Calculated properties

Q: What does HSE06-D3(BJ)//r2SCAN+rVV10 give for the etch step (*O)(*Si)(*SiF)SiF + F2(g) → (*O)(*SiF)SiF2 + *SiF (F2 breaking the Si-Si back bond; O inserted in one of its back bonds) on F-terminated Si(100)-(2×1) (one F per dimer atom) (cell area 1.18 nm²) (remark: its k-points omit Γ, so the gap may be too wide)?
A: The calculated band gap of the thin slab before the reaction step, including surface states is 2.10 eV, the E_HOMO (slab, before reaction, vs. vacuum) is -7.22 eV, the lowest unoccupied level of the slab relative to the vacuum level before reaction is -5.11 eV, the calculated electronic band gap of the thin slab model at the end of the step, including surface states, with any evolved gas removed is 2.07 eV, the highest occupied energy level of the slab relative to vacuum after the reaction step and removal of any gaseous product is -7.22 eV and the E_LUMO of the reacted slab (E_vac = 0, any gas product removed) is -5.15 eV.

Task: estimate the HSE06-D3(BJ)//r2SCAN+rVV10 result for the etch step (*Ge)(*Si)GeF2 + HF(g) → (*Ge)GeF3 + *SiH (HF breaking the Ge-Si back bond; once the site has reacted with 1 HF) on Si0.5Ge0.5(100)(2×1) with two H per dimer (one on each atom) (at the Ge initially bonded to F at 1.75 and 1.77 Å, Si at 2.39 Å and Ge at 2.43 Å, breaking its 2.39 Å bond, 1.22 nm² cell) (remark: its k-points omit Γ, so the gap may be too wide; one random arrangement of the alloy).
Answer: calculated band gap of the thin slab before the reaction step, including surface states 2.13 eV, E_HOMO (slab, before reaction, vs. vacuum) -5.65 eV, lowest unoccupied level of the slab relative to the vacuum level before reaction -3.52 eV, calculated thin-slab bandgap (transition state, surface states included) 1.81 eV and calculated band gap of the thin slab with adsorbed products, including surface states 2.24 eV

Q: What does HSE06-D3(BJ)//r2SCAN+rVV10 give for the reaction O-AlMe(OiPr)* + NH2 → O-AlMe(OCMe2)* + NH3 (hydrogen abstraction by a radical; following O-H* + AlMe2(OiPr) → O-AlMe(OiPr)* + CH4; the grafted Al is bonded to one O and one OH of the surface) on OH-terminated α-cristobalite SiO2(101) with 4.9 OH nm⁻² as single silanols (cell area 1.63 nm²)?
A: The calculated thin-slab band gap including surface states before the reaction is 6.22 eV, the pre-reaction HOMO level of the slab relative to E_vac is -7.50 eV and the slab LUMO energy relative to vacuum before the reaction step is -1.28 eV.

Q: What does HSE06-D3(BJ)//r2SCAN+rVV10 give for the reaction N-H* + N-Zr(C5H5)(NMe2)2* → (N)2Zr(C5H5)(NMe2)* + HNMe2 (later ligand exchange; following N-H* + ZrCp(NMe2)3 → N-Zr(C5H5)(NMe2)2* + HNMe2; the grafted Zr is bonded to one NH of the surface) on β-Si3N4(0001) slab with 6.0 NH2 and 6.0 NH surface sites per nm² (cell area 1.50 nm²) (remark: may be largely strain)?
A: The calculated gap between the highest occupied and lowest unoccupied levels of the reacted thin slab (surface states included, any gaseous product removed) is 4.25 eV, the slab HOMO energy vs. vacuum after reaction (any gas-phase product removed) is -5.11 eV and the post-reaction slab LUMO (vs. vacuum, any volatile product removed) is -0.86 eV.